Formula; System; Method; Proportion of V 3d character in the extra electron's orbital in the optimised anion structure [%]; Proportion of Cl 3p character in the extra electron's orbital in the optimised anion structure [%]; rms radius of the anion orbital holding the extra electron after geometry relaxation [Å]
gaseous VEtCl3; name: trichloro(ethyl)vanadium; ωB97M-V//ωB97X-D3(BJ); 80; 16; 1.3